DFT results

| Formula | Symmetry | System | Theory | Remark | Result |
|---|---|---|---|---|---|
| KrCl2 | P42/mnm | - | mBJ | doubtful | conduction-band effective mass 1.65 m0 |
| In7P2As2Sb3 | R3m | +2.4% uniaxial strain along [0001] | HSE06 | - | mean atomic volume 30.8 Å^3/atom |
| orthorhombic Ni3Pd3In2Sn4 | Imm2 | - | optB88-vdW | doubtful: it includes the strain energy of another functional's geometry | ΔEf -0.30 eV/atom |
| tetragonal BaMoO4 | I4_1/amd | - | PET-OMat-S (machine-learned potential) | - | lowest optical-branch frequency at the BZ center (negative for an imaginary mode) 57.77 cm-1; orientation-averaged phonon thermal conductivity at 300 K 2.605 W/m·K; phonon thermal conductivity κph in the plane normal to c at 300 K 1.967 W/m·K; lattice contribution to the c-axis thermal conductivity at 300 K 3.882 W/m·K; isotropic average of the lattice thermal conductivity tensor at 300 K in the absence of isotopic disorder 2.621 W/m·K |
| cubic TiCrNiAl | F-43m | +2.4% uniaxial deformation along [001] | GGA-PBEsol | - | density of states within about 0.2 eV of the Fermi energy 1.437 states/eV per atom; mean Fermi velocity ⟨vF⟩ 1.233 10⁵ m/s; spin polarisation near the Fermi level -75.40 %; largest local spin magnetic moment μ_spin 1.062 Bohr magnetons; total energy per atom referenced to zero strain 1.231 meV/atom; tension-positive uniaxial stress 1.382 GPa |
| rhombohedral NiTe | R-3m | -1% uniaxial deformation along [1-100] | r²SCAN+D3(BJ) | - | mean transverse strain ε_trans 0.295 % |
| rock-salt HfC | - | (111) biaxial strain, ε = +1% | HISS+SOC | - | lowest optical-branch frequency at the BZ center (negative for an imaginary mode) 388.8 cm-1 |
| tetragonal CaAg2Cu4 | I4/mmm | - | PET-OMAD-S (machine-learned potential) | - | mean atomic volume 15.6 Å^3/atom |
| orthorhombic Al3PAsSb | C222 | - | GGA-PBEsol | - | compression modulus 69 GPa |
| tetragonal CuAg2Al | I4/mmm | - | RPA@r²SCAN | - | ΔEf -0.04 eV/atom |
| tetragonal Nb7Au | P4/mmm | at p = 4 GPa | HSE06 | - | lowest optical-branch frequency at the BZ center (negative for an imaginary mode) 102.7 cm-1 |
| tetragonal Sc3ZnAl2 | P4/mmm | biaxially strained by +3% in the (110) plane, cell otherwise fixed | GGA-PBEsol | - | lowest optical-branch frequency at the BZ center (negative for an imaginary mode) 107.9 cm-1 |
| NiAs-type ScTe | - | - | GGA-PBEsol | - | mean atomic volume 24.6 Å^3/atom |
| Al2NP | R3m | - | N12 | - | lowest optical-branch frequency at the BZ center (negative for an imaginary mode) 155.8 cm-1 |
| orthorhombic TaNb3AsBi3 | Pmm2 | - | HISS+SOC | - | mean atomic volume 21.0 Å^3/atom |
| Rb2N3I | P4/mbm | - | HSE06+BSE | - | binding energy E_bind of the lowest momentum-direct exciton 2.514 eV; optical gap (lowest bright exciton) 4.280 eV; index of refraction at 589 nm (excitons included) 1.840 |